{"compound": "ordered Hf0.5Ti0.5SSe", "space_group": "#6", "method": "PET-OMat-S (machine-learned potential)", "remark": "doubtful: it includes the strain energy of another functional's geometry", "enthalpy of formation [eV/atom]": -1.30}
{"compound": "LiS", "space_group": "#194", "method": "PBE", "enthalpy of formation [eV/atom]": -0.94}